Zn2SiO4 with an amorphous structure, reaction Zn-O + H2 → Zn-H + H-O of one molecule with one Zn-O bond, at one 2.01 Å bond picked for a low product, with the attacked Zn bonded to 5 O, and the leaving O to 1 Si and 2 Zn at angles of 95° and 140° to the bond, at the transition state by r2SCAN+rVV10 (remark: a learned potential made the glass; other bonds change too; reducing the cations instead may be far more favourable) → atoms-in-molecules (AIM) charge on the Zn undergoing attack 1.27 e, q_Bader(leaving O) -1.44 e, AIM charge on the attacking hydrogen atom from the reactant molecule -0.33 e, q_Bader(transferred H) 0.39 e